DFT results

| compound | symmetry | method | average DOS within approximately ±0.2 eV of the Fermi level [states/eV per atom] |
|---|---|---|---|
| Au1 Zr8 | I4/mmm | r2SCAN+SOC | 1.239 |